When HfCp2NCl adsorbed on Hf/N-terminated HfN(100) is calculated with rev-vdW-DF2 (remark: this method missed its lab check), the formation energy (against Hf(s), CH4(g), HCl(g), NH3(g) and H2(g)) is 5.86 eV.
We ran DFT-r2SCAN on La on Si's site near the interface of SiO2 on Si0.75Ge0.25(001) strained to Si (1.7 Å into the amorphous SiO2 from interface 1, at a site bonded to 4 O, Fermi level at the VBM of Si0.75Ge0.25, against double hcp La and Si) (remark: one site in one model; not checked against measurements) and found that its formation energy (charge -1) is 0.02 eV.
When a neutral Al vacancy in Ni2Al3 (P-3m1) (rich limits set by the pure elements or spontaneous vacancies, ignoring other compounds) is calculated with PBEsol on r²SCAN geometries (remark: not checked against measurements), the formation energy (Ni-rich) is 2.12 eV and the formation energy (Al-rich) is 3.15 eV.
When a Ga vacancy near the Al2O3/In0.5Ga0.5As(001) (As-terminated) interface (8.4 Å into the In0.5Ga0.5As from interface 2, the lower As-terminated (001) face of In0.5Ga0.5As against Al2O3, at a site bonded to 4 As, Fermi level at the VBM of In0.5Ga0.5As, against α-Ga) is calculated with HISS (remark: one site in one model; the defect moves or rebonds away from this site; not converged with the cell's size; a hybrid's energy for a metal is a doubtful reference; not checked against measurements), the formation energy (charge +1) is 2.79 eV.
We ran DFT-HSE06 on interstitial O near the interface of amorphous Al2O3 on β-Ga2O3(-201) (0.7 Å into the β-Ga2O3 from interface 1, bonded to 3 Ga at charge +1, bonded to 3 Ga at charge -2, Fermi level at the VBM of β-Ga2O3, against O2 molecules) (remark: one site in one model; not converged with the cell's size; its depth differs with its charge; not checked against measurements) and found that its formation energy (charge -2) is 8.54 eV.
When CH2OH adsorbed on Ru(10-15) precovered with 8.9 O per nm² (1.35 nm² cell) is calculated with optB88-vdW//rev-vdW-DF2 (remark: the same calculation in rev-vdW-DF2 missed its lab check on clean surfaces; the search may have missed a lower arrangement of the layer), the formation energy (against CH4(g), H2O(g) and H2(g)) is 0.71 eV and the change in adsorption energy from the clean surface (positive if weaker) is 0.37 eV.
When SiH2I at the Si-terminated (111) surface of CoSi2 precovered by 1.3 iPr-amd per nm² (1.49 nm² cell, iPr-amd: N,N'-diisopropylacetamidinate) is calculated with optB88-vdW//rev-vdW-DF2 (remark: the same calculation in rev-vdW-DF2 missed its lab check on clean surfaces), the formation energy (against SiH4(g), HI(g) and H2(g)) is -1.74 eV.
We ran DFT-r2SCAN on substitutional N on an O site near the amorphous Al2O3/amorphous In3GaZn2O8 interface (0.1 Å into the amorphous In3GaZn2O8 from interface 1, at a site bonded to 1 Al + 1 Ga + 1 In, Fermi level at the VBM of amorphous In3GaZn2O8, against N2 molecules and O2 molecules) (remark: one site in one model; includes a wider rearrangement of the stack; an unsure charge correction; its depth differs with its charge; not checked against measurements) and found that its formation energy (charge +3) is 1.30 eV.
When Ta(CH3)(NH)/ε-TaN(10-11) (N-terminated surface) is calculated with optB88-vdW//rev-vdW-DF2 (remark: the same calculation in rev-vdW-DF2 missed its lab check), the formation energy (against Ta(s), CH4(g), NH3(g) and H2(g)) is -1.27 eV.
We ran RPBE//rev-vdW-DF2 on CH2C(CH2)NH adsorbed on Al-terminated NiAl(100) (remark: the same calculation in rev-vdW-DF2 missed its lab check) and found that its formation energy (against CH4(g), NH3(g) and H2(g)) is 2.21 eV.
When Ni(EtCp) adsorbed on Ni/Si-terminated NiSi(111) precovered with 1.3 (EtCp) per nm² (slab cell with a surface area of 1.54 nm²) is calculated with rev-vdW-DF2 (remark: this method missed its lab check on clean surfaces), the formation energy (against Ni(s), CH4(g) and H2(g)) is 5.31 eV.
When O_i defect in amorphous In-Ga-Zn oxide, cation ratio In:Ga:Zn = 1:2:1 (at a site where it rests at charge 0 as a peroxide ion, with O bonded to Ga at 1.87 Å, Zn at 2.22 Å, and O bonded to Zn at 1.96 Å, In at 2.15 Å, Fermi level at the conduction band minimum, against ½O2) is calculated with DFT-r2SCAN (remark: a learned potential made the glass; not checked against measurements, and a related check on crystals missed; one site in one model; includes a lasting rearrangement of the glass), the formation energy (charge -2) is -0.82 eV.
We ran HISS on an As vacancy near the interface of pseudomorphic Al0.25Ga0.75As on GaAs(001) (7.8 Å into the Al0.25Ga0.75As from interface 2, at a site bonded to 1 Al + 3 Ga, Fermi level at the VBM of GaAs, against grey As) (remark: one site in one model; not checked against measurements) and found that its formation energy (charge +3) is 3.30 eV, its formation energy (charge +2) is 3.50 eV, its formation energy (charge +1) is 3.48 eV, its formation energy (charge 0) is 4.42 eV and its formation energy (charge -1) is 5.35 eV.
We ran rev-vdW-DF2 on Al(Me-amd)Cl adsorbed on Al/Cu-terminated θ-CuAl2(101) (Me-amd: N,N'-dimethylacetamidinate) (remark: this method missed its lab check) and found that its formation energy (against Al(s), CH4(g), NH3(g), HCl(g) and H2(g)) is 1.04 eV.
We ran rev-vdW-DF2 on the ring species C(CH3)(SiI)CHCHCHCH adsorbed on HfSi(210) with Si as the outermost layer (b axis shortest, a axis longest) (remark: this method missed its lab check; some starts fell apart, so it may be short-lived) and found that its formation energy (against CH4(g), SiH4(g), HI(g) and H2(g)) is 3.71 eV.
When an O vacancy near the interface of monoclinic ZrO2(001) on amorphous SiO2 (0.5 Å into the monoclinic ZrO2 from interface 2, at a site bonded to 1 Si + 2 Zr, Fermi level at the VBM of monoclinic ZrO2, against O2 molecules) is calculated with DFT-r2SCAN (remark: one site in one model; not checked against measurements), the formation energy (charge +1) is 3.19 eV and the formation energy (charge 0) is 5.95 eV.
When interstitial H near the interfaces of HfO2 over SiO2 on Si(001) (1.4 Å into the amorphous SiO2 from interface 1, the upper (001) face of Si against SiO2, bonded to 2 Si at charge +1, bonded to 1 Si at charge -1, Fermi level at the VBM of Si, against H2 molecules) is calculated with DFT-HSE06 (remark: one site in one model; its depth differs with its charge; not checked against measurements), the formation energy (charge +1) is 0.53 eV.
When Ga at the Si site near the SiO2-on-Al0.25Ga0.75N polar-face interfaces (3.7 Å into the amorphous SiO2 from interface 1, the metal face, (0001), of Al0.25Ga0.75N against SiO2, at a site bonded to 4 O, Fermi level at the VBM of Al0.25Ga0.75N, against α-Ga and Si) is calculated with DFT-r2SCAN (remark: one site in one model; not checked against measurements), the formation energy (charge -1) is 5.22 eV.
We ran DFT-r2SCAN on amorphous In2O3 containing an Cl_i defect (averaged over sites, Fermi level at EC, chemical potential from ½Cl2) (remark: a learned potential made the glass; not checked against measurements) and found that its formation energy (charge -1) is -0.47 eV.
We ran DFT-HSE06 on an Al vacancy near the interface of Si3N4 on polar Al0.25Ga0.75N surfaces (5.8 Å into the Al0.25Ga0.75N from interface 1, the metal face, (0001), of Al0.25Ga0.75N against Si3N4, at a site bonded to 4 N, Fermi level at the VBM of Al0.25Ga0.75N, against fcc Al) (remark: one site in one model; not converged with the cell's size; a hybrid's energy for a metal is a doubtful reference; not checked against measurements) and found that its formation energy (charge -3) is 15.11 eV.
We ran HSE06 (relaxed in HSE06) on one N atom replacing one O atom in amorphous Ga-Zn oxide (Ga:Zn atomic ratio 1:1) (on a threefold O site with Ga (1.85, 1.89 Å) and Zn (1.97 Å) neighbors in the defect-free host, Fermi energy at the conduction band edge, with respect to ½N2 and ½O2) (remark: a learned potential made the glass; not checked against measurements, and a related check on crystals missed; one site in one model) and found that its formation energy (charge +1) is 6.36 eV and its formation energy (charge 0) is 4.65 eV.
When an N vacancy near the interface of SiO2 on polar GaN surfaces (0.7 Å into the GaN from interface 2, the N face, (000-1), of GaN against SiO2, at a site bonded to 3 Ga + 1 Si, Fermi level at the VBM of GaN, against N2 molecules) is calculated with DFT-r2SCAN (remark: one site in one model; the defect moves or rebonds away from this site; not checked against measurements), the formation energy (charge +2) is 0.90 eV and the formation energy (charge +1) is 0.71 eV.
We ran DFT-r2SCAN on V_P near the interface of pseudomorphic In0.5Ga0.5P on GaAs(001) (3.5 Å into the In0.5Ga0.5P from interface 1, at a site bonded to 2 Ga + 2 In, Fermi level at the VBM of GaAs, against black P) (remark: one site in one model; includes a wider rearrangement of the stack; not checked against measurements) and found that its formation energy (charge -2) is 4.60 eV.
When Hf on Si's site near the interface of orthorhombic Hf0.5Zr0.5O2(100) on amorphous SiO2 (2.1 Å into the amorphous SiO2 from interface 2, at a site bonded to 4 O, Fermi level at the VBM of orthorhombic Hf0.5Zr0.5O2, against hcp Hf and Si) is calculated with HISS (remark: one site in one model; includes a wider rearrangement of the stack; its depth differs with its charge; a hybrid's energy for a metal is a doubtful reference; not checked against measurements), the formation energy (charge +2) is -5.40 eV.
We ran RPBE//rev-vdW-DF2 on C2 adsorbed on CHC-precovered Rh(111) with 3.0 CHC per nm² (slab cell with a surface area of 1.01 nm²) (remark: the same calculation in rev-vdW-DF2 missed its lab check on clean surfaces) and found that its formation energy (against CH4(g) and H2(g)) is 4.46 eV and its change in adsorption energy from the clean surface (positive if weaker) is 0.29 eV.
We ran DFT-r2SCAN on near-interfacial N_i defect in a SiO2/Si3N4 stack (position 5.9 Å into a-Si3N4 from interface 1, 3 Si nearest neighbours at charge +1, 3 Si nearest neighbours at charge -1, EF at the top of the a-Si3N4 valence band, chemical potential set by N2 molecules) (remark: one site in one model; the defect moves or rebonds away from this site; not checked against measurements) and found that its formation energy (charge +1) is 1.57 eV.
When SiH3* on Co/Si-terminated CoSi(100) bearing 1.3 pre-adsorbed N,N′-diisopropylacetamidinate (iPr-amd) ligands per nm² (1.56 nm² cell, iPr-amd: N,N'-diisopropylacetamidinate) is calculated with optB88-vdW//rev-vdW-DF2 (remark: the same calculation in rev-vdW-DF2 missed its lab check on clean surfaces), the formation energy (against SiH4(g) and H2(g)) is -1.21 eV.
We ran DFT-HSE06 on interstitial-type In defect near the boundary of non-crystalline Al2O3 on non-crystalline InGaZn4O7 (0.7 Å into the amorphous InGaZn4O7 from interface 2, bonded to 5 O at charge +3, bonded to 5 O at charge +1, Fermi level at the VBM of amorphous InGaZn4O7, against tetragonal In) (remark: one site in one model; includes a wider rearrangement of the stack; the defect moves or rebonds away from this site; a hybrid's energy for a metal is a doubtful reference; not checked against measurements) and found that its formation energy (charge +2) is -3.72 eV and its formation energy (charge +1) is -1.16 eV.
We ran DD-PBE0 on F on O's site in amorphous In-Zn oxide (In:Zn = 2:1) (at an O site originally bonded to Zn at 1.89 Å, Zn at 1.98 Å, In at 2.15 Å, In at 2.18 Å, Fermi level at the conduction band minimum, against ½F2 and ½O2) (remark: a learned potential made the glass; not checked against measurements; one site in one model; includes a lasting rearrangement of the glass) and found that its formation energy (charge +1) is -1.23 eV.
We ran r²SCAN+rVV10//rev-vdW-DF2 on cyclo[CH(SiH)CHCHCHCH]/tetragonal MoSi2(110), Mo/Si termination (remark: the same calculation in rev-vdW-DF2 missed its lab check) and found that its formation energy (against SiH4(g), CH4(g) and H2(g)) is 4.79 eV.
We ran DD-PBE0 on O_i defect in amorphous In-Ga-Zn oxide, cation ratio In:Ga:Zn = 2:1:2 (site hosting a peroxide anion at net defect charge 0, cation–O distances 1.88 Å (Ga) and 2.24 Å (In) for one atom, 2.19 and 2.24 Å (both In) for the other, electron chemical potential at the CBM, ½O2 reference state) (remark: a learned potential made the glass; not checked against measurements, and a related check on crystals missed; a single hole may be bound too weakly; one site in one model; includes a lasting rearrangement of the glass; a lower form of another sort isn't counted) and found that its formation energy (charge -1) is 0.27 eV.
We ran DFT-r2SCAN on interstitial hydrogen close to the interface between Al2SiO5 and GaN(0001) (depth 5.0 Å in a-Al2SiO5 from interface 1 (Ga-face GaN (0001) against Al2SiO5), coordinated by 1 O at q = +1, by 1 Si at q = -1, EF = E_VBM(GaN), H2-molecule reference) (remark: one site in one model; the H stays a proton, with its electrons on the stack's own atoms; not checked against measurements) and found that its formation energy (charge 0) is 2.06 eV.